First-principles data

Calculations on the (103) surface of LaRh2Si2 in I4/mmm with r²SCAN+rVV10 yield a surface energy of 1.64 J/m^2.

With r²SCAN, we obtain for In2O3: In2O3 with 1 N and 2 H added, in charge state −1, structure fe9f9b an energy relative to the starting structure of -1.92 eV.

Calculations on HfO2: the (−111) surface of monoclinic HfO2 with 4 H added and 1 O removed, structure 49bf69 with our DFT code (PBEsol) yield an energy relative to the starting structure of -0.42 eV.

With HSE06, with the vacuum from r²SCAN+rVV10, we obtain for the (010) surface of CdHg₂BaS₄ in No. 23 a HSE06 ionisation potential (IP) of 7.14 eV and a depth of the HSE06 conduction band minimum below the vacuum level of 4.77 eV.

With VASP (PBEsol), we obtain for 4H-SiC, doped with 10^20.5 cm⁻³ Al, grown at 1900 °C with anion share 0.8 and 10^0 bar of hydrogen (remark: hydrogen from H2 or its compound with the anion, whichever gives it the lower chemical potential) a log10 of the free hole concentration p in cm⁻³ of 20.50, an acceptor level E_A of 0.160 eV, a log10 of the solubility limit in cm⁻³ of 20.40 and a dopant supersaturation of 0.0856 eV.

Calculations on ZrInAgS₄ in No. 74 with GGA-PBEsol yield a crystal density of 4.77 g/cm3.

Calculations on the (110) surface of Sn₂AgY in No. 123 with r²SCAN yield a surface energy of 0.86 J/m^2.

With r²SCAN+rVV10, we obtain for the (310) surface of Pt3ThS4 in Pm-3n a surface energy of 1.00 J/m^2.